Simulation summary

CaBi₂O₆ (No. 162) (+1% biaxial strain in the (10-10) plane, other dimensions held) was studied in TM, where its m_e* equals 0.34 m0.

Ca3Ta2O3Se4 (P63) was studied in SevenNet-l3i5 (machine-learned potential), where its E_form equals -1.97 eV/atom.

YB₆ (yttrium hexaboride) (No. 221) was studied in rVV10, where its N(E) within ~0.4 eV of E_F equals 0.129 states/eV per atom.

Within PBEsol, LiNbO3-type zinc tin trioxide is found to have an E_form of -1.63 eV/atom.

CaHgPH (P63mc) was studied in DD-r2SCANH, where its calculated band gap equals 1.35 eV.

La₂AgAs₂O (No. 12) (+0.8% uniaxial strain along [001]) was studied in MACE-MPA-0+D3(BJ) (machine-learned potential), where its volume per atom equals 21.8 A^3/atom.

Within SevenNet-0 (machine-learned potential), RuNi₃Al₄ (No. 123) is found to have a lowest optical-branch frequency at the BZ center (negative for an imaginary mode) of 95.59 cm^-1.

Fe₈Li₃ZnGe₄ (No. 139) was studied in MACE-MPA-0 (machine-learned potential), where its volume per atom equals 12.4 A^3/atom.

Within PBEsol, ScInAlN3 (P3m1) is found to have a m_e* of 0.26 m0.

ordered InGaTe₁.₅Se₁.₅ (No. 8) was studied in PET-OMat-S+D3(BJ) (machine-learned potential), where its lowest optical-branch frequency at the BZ center (negative for an imaginary mode) equals 20.95 cm^-1.

Cu₃Ag (No. 194) was studied in MS-PBEl, where its volume per atom equals 12.8 A^3/atom.

Ti₂NbCo₆Ni₃ (No. 160) was studied in r2SCAN, where its cell parameter a equals 5.075 Å, its c-axis length equals 18.44 Å, its density equals 8.701 g/cm^3, its average distance from each atom to its closest neighbor equals 2.443 Å, its min. Ti–1NN distance equals 2.477 Å and its first-shell Ti bond distance (max.) equals 2.605 Å.

WMo₂S₂Se₂Te₂ (No. 156) (-3% biaxial strain in the (0001) plane, other dimensions held) was studied in r2SCAN+D3(BJ), where its energy difference ΔE with respect to the unstrained lattice equals 29.32 meV/atom and its average in-plane normal stress (+ tensile, − compressive) equals -7.704 GPa.

CuAl₈ (No. 139) (+2% biaxial strain in the (001) plane) was studied in r2SCAN+rVV10 (remark: doubtful), where its energy difference ΔE with respect to the unstrained lattice equals 7.872 meV/atom.

Within PBEsol, Cu₇Ag₂ (No. 162) (remark: doubtful) is found to have a N(E) within ~0.2 eV of E_F of 0.267 states/eV per atom.

Sr2CrTaO6 (P4/mcc) was studied in LAK (remark: not the ground state; doubtful: it includes the strain energy of another functional's geometry), where its energy relative to the I4/m ordering equals 32.75 meV/atom.

W₃VCrN₅ (No. 160) (at 3 GPa) was studied in PBEsol (remark: not the ground state), where its magnetic moment equals 0.28 Bohr magnetons per atom.

Within HSE06, Co₃CuNi₄ (No. 8) (+3% biaxial strain in the (001) plane) is found to have a calculated band gap of 0.00 eV.

Within r2SCAN, TiVO₄ (No. 119) (-1.5% biaxial strain in the (001) plane) is found to have a volume per atom of 11.0 A^3/atom.

ordered Ga₀.₅Al₀.₅P₀.₂₅As₀.₇₅ (No. 156) (+2% uniaxial strain along [0001], other dimensions held) was studied in r2SCAN, where its directionally averaged hole effective mass (harmonic mean) equals 0.221 m0, its energy difference ΔE with respect to the unstrained lattice equals 4.548 meV/atom and its uniaxial tensile stress (negative in compression) equals 3.228 GPa.

ordered ZnSn₀.₅Si₀.₅P₂ (No. 82) was studied in HSE06, where its m_e* equals 0.45 m0.

LaPtAlGe (Cmcm) (+2% uniaxial strain along [010], other dimensions held) was studied in r2SCAN, where its average distance from each atom to its closest neighbor equals 2.703 Å, its min. Ge–1NN distance equals 2.497 Å and its first-shell Ge bond distance (max.) equals 2.602 Å.

SnSb₂O₆ (No. 15) (-2.4% biaxial strain in the (001) plane) was studied in SOGGA11, where its energy difference ΔE with respect to the unstrained lattice equals 11.21 meV/atom and its average in-plane normal stress (+ tensile, − compressive) equals -5.264 GPa.

Within LDA, PuSi3 (Pm-3m) (remark: not the ground state) is found to have an incompressibility of 117 GPa.